First-principles data

rhombohedral CaSi₂ (R3̄m), Si-rich by 0.2 at.% by RPBE + transition-state theory with r2SCAN vibrations (remark: the same calculation in r2SCAN missed its lab check on diffusion in compounds; a lower path may exist) → in-plane (basal) diffusion activation energy Q of Ca at 300 °C (net atomic transport, not tracer) 1.09 eV, log10 of the mass-transport (not tracer) diffusion coefficient of Ca in cm²/s at 100 °C in the basal plane -18.1, log10 of the mass-transport (not tracer) diffusion coefficient of Ca in cm²/s at 300 °C in the basal plane -13.1, log10 of the mass-transport (not tracer) diffusion coefficient of Ca in cm²/s at 400 °C in the basal plane -11.7
Al2Ca (Fd-3m), 0.2 at.% excess Al by RPBE + transition-state theory with r2SCAN vibrations (remark: the same calculation in r2SCAN missed its lab check on diffusion in compounds; a lower path may exist) → -d ln D/d(1/kBT) at 300 °C, D being the net-transport (not tracer) diffusivity of Ca 1.14 eV, log10 of the mass-transport (non-tracer) diffusion coefficient of Ca in cm²/s at 100 °C -19.6, log10 of the mass-transport (non-tracer) diffusion coefficient of Ca in cm²/s at 300 °C -14.2, log10 of the mass-transport (non-tracer) diffusion coefficient of Ca in cm²/s at 400 °C -12.7
tetragonal Al₄Ca (I4/mmm), Ca-rich by 0.2 at.% by r2SCAN + transition-state theory with r2SCAN vibrations (remark: this method missed its lab check on diffusion in compounds; a lower path may exist) → activation energy for net-transport (non-tracer) diffusion of Ca along the c axis at 300 °C 2.37 eV, lg D of Ca parallel to c at 100 °C, mass-transport diffusivity rather than tracer diffusivity, D in cm² s⁻¹ -33.3, lg D of Ca parallel to c at 300 °C, mass-transport diffusivity rather than tracer diffusivity, D in cm² s⁻¹ -22.2, lg D of Ca parallel to c at 400 °C, mass-transport diffusivity rather than tracer diffusivity, D in cm² s⁻¹ -19.1, pre-exponential factor of the net-transport (non-tracer) diffusion coefficient of Ca along the c axis 0.04 cm²/s, activation volume ΔV* of the net-transport diffusion coefficient of Ca along c (not the tracer coefficient) 0.83 atomic volumes
orthorhombic CaSi (Cmcm), Ca-rich by 0.2 at.% by PBEsol + transition-state theory with r2SCAN vibrations (remark: the same calculation in r2SCAN missed its lab check on diffusion in compounds; a lower path may exist) → activation energy for net-transport (not tracer) diffusion of Ca along the b axis at 300 °C 3.09 eV, lg D of Ca parallel to b at 100 °C, mass-transport diffusivity rather than tracer diffusivity, D in cm² s⁻¹ -44.1, lg D of Ca parallel to b at 300 °C, mass-transport diffusivity rather than tracer diffusivity, D in cm² s⁻¹ -29.4, lg D of Ca parallel to b at 400 °C, mass-transport diffusivity rather than tracer diffusivity, D in cm² s⁻¹ -25.4